DFT results

The reaction B-C + CH3OH → B-OCH3 + H-C of one molecule with one B-C bond in SiBCN (amorphous, 8 at% H, model formula Si28B24N54C8H10) (at one 1.6 Å bond picked as typical, with the attacked B bonded to 2 N and 1 C, and the leaving C to 4 B at angles of 108°, 118° and 119° to the bond, with the molecule beside it, before it reacts) was studied in r2SCAN+rVV10 (remark: the glass is a bond-switching model), where its distance from the attacked B to the leaving C equals 1.60 Å, its distance from the attacked B to the molecule's O equals 5.67 Å, its distance from the molecule's O to the transferred H equals 0.98 Å and its distance from the leaving C to the transferred H equals 5.77 Å.